compound & system & theory & remark & E(+3/0) − E$_V$, with E$_V$ of Al$_{0.5}$Ga$_{0.5}$N [eV] & trap level (+3/0) below E$_C$ of Al$_{0.5}$Ga$_{0.5}$N [eV] \\
\hline
Ga vacancy near the pseudomorphic Al$_{0.5}$Ga$_{0.5}$N/GaN(0001) interface & 4.2 Å into GaN from interface 2, N-polarity (000$\bar{1}$) face of GaN touching Al$_{0.5}$Ga$_{0.5}$N, 4 bonds to N & hybrid DFT (HSE06) & one site in one model; the defect moves or rebonds away from this site; this method missed its lab check & 1.12 & 3.03 \\